Computed values

| Crystal | Theory | Remark | log10 of the reverse rate constant in s⁻¹ at 300 °C, per site at unit coverages |
|---|---|---|---|
| reaction Ti(CH3)Cl3* + Si* → Ti(CH3)Cl2* + SiCl* on Si-terminated C54-TiSi2(111) | harmonic transition-state theory on rev-vdW-DF2 | this method missed its lab check on barriers; a pose that displaces a surface atom is lower; the barrier may be too low, as DFT didn't follow the whole path | 9.2 |